Q: What does r²SCAN give for the (100) surface of Nb3Ru4Cu (space group I4/mmm) (8.8 Å film)?
A: The N(E) within ~0.2 eV of E_F is 0.641 states/eV per atom.

Task: estimate the rMS-RPBEl result for CuDySb2 (space group P4/nmm, No. 129).
Answer: N(E) within ~0.2 eV of E_F 0.882 states/eV per atom, spin polarisation near the Fermi level -67.82 % and largest on-site spin moment 4.520 μB

Task: estimate the r2SCAN+rVV10 result for Sc5IrNi4 (space group P4/mmm).
Answer: N(E) within ~0.2 eV of E_F 0.569 states/eV per atom

Task: estimate the HSE result for Mo6Nb (space group R-3, No. 148).
Answer: N(E) within ~0.2 eV of E_F 0.403 states/eV per atom

Task: estimate the DFT-LDA result for an atomically thin sheet of BiTeSe4 (space group P-1, No. 2) (thickness 1 layer).
Answer: N(E) within ~0.2 eV of E_F 0.466 states/eV per atom

Task: estimate the HSE result for the (100) surface of Ti2Nb5Mo (space group I4/mmm) (4.6 Å film).
Answer: N(E) within ~0.2 eV of E_F 1.109 states/eV per atom

Task: estimate the r²SCAN result for FeNb8(001) surface (space group Fmmm, No. 69) (13.6 Å thick film).
Answer: N(E) within ~0.2 eV of E_F 1.070 states/eV per atom

Task: estimate the vdW-DF3-opt2 result for IrLaGeN(100) surface (space group P4/nmm, No. 129) (12.1 Å thick film).
Answer: N(E) within ~0.2 eV of E_F 0.326 states/eV per atom

Task: estimate the GGA-PBEsol result for Bi2TbLi3 (space group P-3m1, No. 164).
Answer: N(E) within ~0.2 eV of E_F 1.280 states/eV per atom, spin polarisation near the Fermi level -93.78 % and largest on-site spin moment 5.796 μB

Task: estimate the rev-vdW-DF2 result for MnP-type WP(110) surface (space group Pnma, No. 62) (8.4 Å thick film).
Answer: N(E) within ~0.2 eV of E_F 0.585 states/eV per atom

Q: What does DFT-LDA give for SnNi2Sb(001) surface (space group Pmmn, No. 59) (13.5 Å thick film)?
A: The N(E) within ~0.2 eV of E_F is 0.594 states/eV per atom.

Task: estimate the HSE result for PdRh4Ta5 (space group P4/mmm, No. 123).
Answer: N(E) within ~0.2 eV of E_F 0.622 states/eV per atom